DFT results

- RbKCd$_{2}$Cl$_{4}$Br$_{2}$ (I4/mmm): AM05 (remark: doubtful: the cell and its end members may not have kept one structure) excess enthalpy over a mechanical mixture of P4/mmm KCdCl$_{2}$Br and P4/mmm RbCdCl$_{2}$Br 0.113 meV per atom